DFT results

Task: estimate the r²SCAN0 result for Li₄PCl (No. 166) (biaxially strained by +2% in the (0001) plane).
Answer: calculated band gap 2.40 eV

Task: estimate the PBEsol result for lithium silver arsenide (LiAg₂As) (No. 225).
Answer: E_form -0.18 eV atom⁻¹

Task: estimate the rev-vdW-DF2 result for WMoTe4 (Pmma).
Answer: V/N 25.6 Å^3/atom

Task: estimate the LDA result for strontium titanium cobalt oxide (Sr₂TiCoO₆) (No. 123) (ε_[001] = +4.5%, uniaxial) (remark: doubtful: the k-mesh, or the interpolation on it, may be too coarse).
Answer: total magnetic moment per atom 0.17 Bohr magnetons per atom

Q: What does HSE06 give for titanium oxide (TiO₂) (No. 137)?
A: The calculated minimum direct band gap is 4.033 eV.
As measured, TiO2 (anatase, I41/amd) has a smallest direct gap of 3.5 eV.

Q: What does PET-OMAD-S (machine-learned potential) give for PbSiGeC (No. 160)?
A: The E_form is 0.60 eV atom⁻¹.

Task: estimate the PBE result for scandium tantalum niobium selenide (Sc₂TaNbSe₆) (No. 146) (under 2 GPa pressure).
Answer: relative volume change -3.182 %

Task: estimate the PBE result for tantalum tungsten molybdenum nitride (Ta₂W₂MoN₅) (No. 156) ((0001) plane strained biaxially by +2.4%, remaining dimensions unchanged) (remark: doubtful: the k-mesh, or the interpolation on it, may be too coarse).
Answer: DOS within ~0.2 eV of E_F 0.424 states/eV per atom

Task: estimate the MACE-MPA-0 (machine-learned potential) result for the Ti-Cu-Al compound Ti₃CuAl₂ (No. 10).
Answer: E_form -0.28 eV atom⁻¹

Task: estimate the LDA result for PdN₆H₁₂O₄ (No. 12) (remark: doubtful: it includes the strain energy of another functional's geometry).
Answer: E_form -0.57 eV atom⁻¹

Task: estimate the r²SCAN result for a free-standing 2D crystal of ZrPtSe₂Te₂ (in-plane strain: +3%, biaxial) (remark: doubtful).
Answer: valence band maximum below the vacuum level 5.29 eV

Q: What does SevenNet-l3i5 (machine-learned potential) give for ordered AlP₀.₄As₀.₆ (No. 160)?
A: The V/N is 22.3 Å^3/atom.

Q: What does PET-OMat-S (machine-learned potential) give for ordered Zr₀.₂₅Ti₀.₇₅O₂ (No. 6) (ε_[100] = -2%, uniaxial)?
A: The strain-induced change in total energy is 0.846 meV/atom and the uniaxial tensile stress (negative in compression) is -0.629 GPa.

Q: What does HSE06@PBE give for monoclinic Ga₂O₃ (ε_[010] = +2%, uniaxial)?
A: The calculated minimum direct band gap is 3.552 eV.
As measured, unstrained Ga2O3 (β, C2/m) has a smallest direct gap of 4.9 eV (ARPES).

Q: What does GFN1-xTB (tight binding) give for tungsten zirconium selenide (WZrSe₄) (No. 156) (remark: doubtful: it relaxed to a cell whose proportions differ from the given one's by over 8%)?
A: The calculated band gap is 0.00 eV.

Q: What does r²SCAN give for NaGeI₃ (No. 160)?
A: The V/N is 45.5 Å^3/atom.